DFT results

| Crystal | Symmetry | Case | Theory | Remark | Result |
|---|---|---|---|---|---|
| Co2PdNi6 | C2/m | (001) surface, 7.1 Å film | r2SCAN+SOC | - | DOS within ~0.2 eV of EF 1.160 states/eV per atom; largest local magnetic moment (spin contribution) 2.039 Bohr magnetons; magnitude of the largest atomic orbital magnetic moment 0.087 Bohr magnetons |
| In8Al | - | (100) slab, approximately 10 Å thick, with Ga on the outermost In sites | optB88-vdW | - | DOS within ~0.2 eV of EF 0.447 states/eV per atom |
| TaNbWSi6 | Fmm2, #42 | - | PBEsol | - | DOS within ~0.2 eV of EF 0.263 states/eV per atom; arithmetic mean of the Voigt and Reuss shear moduli 164.8 GPa; E_Hill 388.7 GPa; Hill-averaged Poisson ratio 0.180; longitudinal sound velocity vl (polycrystalline) 7.164 km s⁻¹; transverse sound velocity vt of the polycrystalline aggregate 4.477 km s⁻¹ |
| ZrCo2P2 | I4/mmm, #139 | - | r²SCAN | - | DOS within ~0.2 eV of EF 0.324 states/eV per atom; near-EF spin polarization -10.57 %; largest local magnetic moment (spin contribution) 0.652 Bohr magnetons |
| TaNb2Mo3 (110) | P4/mmm, #123 | 9.0 Å thin film | LDA | - | DOS within ~0.2 eV of EF 0.916 states/eV per atom |
| MoRh4Pt4 (100) | I4/mmm, #139 | 12.2 Å thin film | PBEsol | - | DOS within ~0.2 eV of EF 1.243 states/eV per atom |
| La2Au2Ga (100) | P4/mbm, #127 | 3.9 Å thin film | r²SCAN | - | DOS within ~0.2 eV of EF 0.949 states/eV per atom |
| Ru2CoAl3 | P4/mmm | - | r2SCAN+SOC | - | DOS within ~0.2 eV of EF 0.597 states/eV per atom |
| Mg3La | - | (0001) slab, ≈8-Å-thick layer | vdW-DF-cx | doubtful | DOS within ~0.2 eV of EF 0.938 states/eV per atom |
| La2Ni2Ga | C2/c | (100) surface, 13.6 Å film | HSE12 | - | DOS within ~0.2 eV of EF 0.360 states/eV per atom |
| Au2Ga2Sb | P63/mmc | (0001) surface, 19.2 Å film | PBEsol | doubtful | DOS within ~0.2 eV of EF 0.274 states/eV per atom |
| Sr4Zn | I4/m | (101) surface, 7.5 Å film | PBEsol | - | DOS within ~0.2 eV of EF 1.252 states/eV per atom |